Task: estimate the r2SCAN meta-GGA result for KNaVF6 (P4/nmm).
Answer: ΔE_f -3.2 eV per atom